Computed values

PBEsol on HSE06 geometries run on monoclinic HfO2, calcium substitutional on hafnium next to an interstitial copper atom (Ca_{Hf}–Cu_{i}), charge +2, spin 1/2, about C1 symmetry, nucleus: Hf with 7 O at 2.07 to 2.18 Å, 2.07 Å from the atom with the most spin finished: Voronoi spin population of the atom = -0.012 electrons